DFT results

ordered Sr0.5Ca1.5CoAgN [Fmmm, #69] by r²SCAN → formation energy from the elements -0.5 eV per atom
Na2ReF6 [P-3m1, #164] by AM05 (remark: doubtful: it includes the strain energy of another functional's geometry) → formation energy from the elements -2.4 eV per atom
ordered Ga1.5Al1.5P2N [P3m1, #156] by PET-OMat-S+D3(BJ) (machine-learned potential) → formation energy from the elements -0.5 eV per atom
AlBiSe [Cmc21] by PET-OMat-S (machine-learned potential) → formation energy from the elements -0.4 eV per atom
Cu2Sb2O2SSe [P4mm] by LDA → formation energy from the elements -0.8 eV per atom
MnCoPdAu6 [Cm, #8] by SevenNet-0 (machine-learned potential) → formation energy from the elements 0.0 eV per atom
PbCuSbTe3 [P21/m, #11] by GGA-PBEsol → formation energy from the elements -0.1 eV per atom
Ba4Pd [Fdd2, #43] by MACE-MPA-0 (machine-learned potential) → formation energy from the elements -0.3 eV per atom
FeSeSN3Cl2 [P-1, #2] by LAK (remark: doubtful: it includes the strain energy of another functional's geometry) → formation energy from the elements 0.1 eV per atom
BaMg2LaCo [P4/mmm, #123] by r²SCAN → formation energy from the elements 0.0 eV per atom
InSnTe2 [P4/mmm, #123] by GGA-PBEsol → formation energy from the elements -0.3 eV per atom
Ru2Co3Rh [Pmm2, #25] by MS1 (remark: doubtful: it includes the strain energy of another functional's geometry) → formation energy from the elements 0.0 eV per atom